Simulation summary

Formula	Case	Method	Remark	Log10 of the rate constant in s⁻¹ (once the molecule is beside the bond, 25 °C)
Na2Si2O5 (amorphous)	reaction Si-O + H2O → Si-OH + H-O of one molecule with one Si-O bond, attack on Si in one SiO4 unit, breaking a representative 1.56 Å bond to O with 1 Si and 3 Na neighbors at 112°, 113° and 144° to that bond	transition-state theory on r2SCAN+rVV10	not checked against measurements; a learned potential made the glass; other bonds change too; may be several orders of magnitude too high; the search is unsure in glasses with a metal; includes the molecule's move from another atom, where it may react more easily; the attacked bond doesn't fully break; no tunnelling or back reaction	-11.7